DFT results

| compound | system | theory | remark | threshold energy for recoil ejection [eV] | ratio of the recoil energy threshold to the removal energy with atoms held fixed |
|---|---|---|---|---|---|
| initially clean MgO(100) in which O is replaced by 2 F, 2.8 per square nanometre | recoil ejection of F from the surface, fluorine at a depth of 2.01 Å from the slab's highest atom, attached through 4 F–Mg bonds, recoiling perpendicularly outward, 0 K, 1.41 nm² cell | r2SCAN molecular dynamics | not checked against measurements; it passes close to another atom; a weaker kick sends it skimming sideways, and might free it in the end | 16.5 | 2.14 |